Calculations on CuLi4NBr2 (space group #71) with r2SCAN meta-GGA yield a mean atomic volume of 17 A^3/atom. Calculations on GaPt2Mg (space group #123) with r2SCAN meta-GGA yield a mean atomic volume of 15 A^3/atom.